Calculated properties

Within r2SCAN, W substituting for Si at the Σ11 (113)[1-10] symmetric tilt grain boundary in fluorite NiSi2 (most stable site, one solute atom per 0.72 nm²) is found to have a shortest W-Si distance from the solute of 2.43 Å, a shortest W-Ni distance from the solute of 2.53 Å, a Bader charge of the W solute of 0.63 e, a Hirshfeld magnetic moment on the W solute atom of 0.00 μB and a Voronoi volume V$_{V}$ of solute W of 14.8 Å³.